Computed values

Zr2TiO3 in P-62m, gap: HSE06, wavelength: 430, period: 100, width: 30, height: 150 by r2SCAN, with independent particles -> real part of the film's complex refractive index at 430 nm 2.41, k_film(430 nm) 3.00